[r2SCAN meta-GGA] Mg2GeSe4 (I-42m): CBM effective mass = 0.74 m₀
[GGA-PBEsol] SrZnOTe (P63mc): CBM effective mass = 0.19 m₀
[r2SCAN+rVV10] B3 N2 P1 (No. 63) (remark: doubtful: the cells may differ in a second way, such as a distortion that only some of them made, so their differences needn't come from the stated change): CBM effective mass = 0.60 m₀
[r2SCAN meta-GGA] Ge1 S4 Si1 (No. 4): CBM effective mass = 0.96 m₀
[TASK] Bi1 Li1 Te2 (No. 166) (remark: doubtful): CBM effective mass = 0.30 m₀
[OFR2] AuGeAs (R3m): CBM effective mass = 0.18 m₀
[HISS] Al1 C2 Ga3 O2 (No. 42): CBM effective mass = 0.27 m₀
[r2SCAN meta-GGA] Li1 Na1 Nb2 O4 (No. 164), superlattice period 1 + 1 (remark: doubtful): CBM effective mass = 1.50 m₀